tetragonal In₂SnSe in I-42d, no. 122, (110) slab, 9.0 Å film by HSE06 → EA 3.70 eV
monoclinic Bi₂STeI₂ in Pm, no. 6, 2D slab, 3 layers by TASK (remark: doubtful) → EA 5.05 eV
orthorhombic BiAlO₃ in Pcca, no. 54, (001) slab, 9.8 Å film by HSE06 → EA 2.99 eV
ScInN2 in P3m1, (11-20) surface, 5.3 Å film by r2SCAN → EA 3.47 eV